Computed values

Nb₃SnPb₂O₉ (Cmmm) | DFT (PBEsol) | D(E) averaged from about 0.4 eV below to about 0.4 eV above E_F 0.361 states/eV per atom
AlPd₃PtIr₃ (C2/c) | DFT (PBEsol) | D(E) averaged from about 0.4 eV below to about 0.4 eV above E_F 0.997 states/eV per atom | Voigt–Reuss–Hill shear modulus 109.6 GPa | Young's modulus (Voigt–Reuss–Hill average) 289.6 GPa | Poisson's ratio (Voigt–Reuss–Hill average) 0.321 | v_L (polycrystal) 5.046 km/s | S-wave velocity of the polycrystalline material 2.592 km/s
NiLa₂Si₃ (P6̄2m) | r2SCAN meta-GGA | D(E) averaged from about 0.4 eV below to about 0.4 eV above E_F 0.434 states/eV per atom
Pd₆Co₂FeMn (P2₁/m) | HISS | D(E) averaged from about 0.4 eV below to about 0.4 eV above E_F 0.287 states/eV per atom | spin polarization P close to the Fermi level -25.43 % | largest single-site spin moment (m_max) 4.450 Bohr magnetons
Au₃Pd₄V (Fmmm) | vdW-DF2 | D(E) averaged from about 0.4 eV below to about 0.4 eV above E_F 0.785 states/eV per atom | largest single-site spin moment (m_max) 1.449 Bohr magnetons
Cu₄PbCdO₆ (Pmm2) | DFT-LDA | D(E) averaged from about 0.4 eV below to about 0.4 eV above E_F 0.335 states/eV per atom
Ru₃CoSc₄C₈ (I4̄2m) | r2SCAN meta-GGA | D(E) averaged from about 0.4 eV below to about 0.4 eV above E_F 0.421 states/eV per atom
ordered Hf₀.₂₅Zr₀.₂₅Ti₀.₅Se₀.₅Te₁.₅ (Pm) | rev-vdW-DF2 | D(E) averaged from about 0.4 eV below to about 0.4 eV above E_F 0.441 states/eV per atom